Computed values

Compound & Symmetry & Theory & Remark & Highest optical phonon frequency at Γ [cm^-1] \\
\hline
W5Mo3 & R32 & EAM (force field) & without LO-TO splitting & 316 \\
LaPTe & Pnma, No. 62 & DFT (PBEsol) & without LO-TO splitting & 283 \\
RhPdNiAl & F-43m & SevenNet-l3i5 (machine-learned potential) & without LO-TO splitting & 277 \\
Ru$_2$Co$_5$ & R$\bar{3}$m, No. 166 & PET-OMat-S (machine-learned potential) & without LO-TO splitting & 254 \\
Pt$_7$Cu$_5$ & C2/m, No. 12 & PET-OMat-S (machine-learned potential) & without LO-TO splitting & 208 \\
Ru$_2$RhNi$_2$Al$_5$ & P4mm, No. 99 & PET-OMat-S (machine-learned potential) & without LO-TO splitting & 382 \\
ZrNb$_2$MoN$_4$ & P3m1, No. 156 & DFT (PBEsol) & without LO-TO splitting & 653 \\
Zr$_4$NiAg & P4/mcc, No. 124 & EAM (force field) & without LO-TO splitting & 252 \\
ZrPtPd$_2$ & Cmcm, No. 63 & PET-MAD-S 1.6 (machine-learned potential) & without LO-TO splitting & 185 \\
Ni$_2$Cu$_7$ & P$\bar{3}$1m, No. 162 & EAM (force field) & without LO-TO splitting & 235 \\
CdInPSe & R3m, No. 160 & MACE-MPA-0 (machine-learned potential) & without LO-TO splitting & 279 \\
MnAgAl$_2$ & P4/mmm, No. 123 & PET-OMat-S (machine-learned potential) & without LO-TO splitting & 305 \\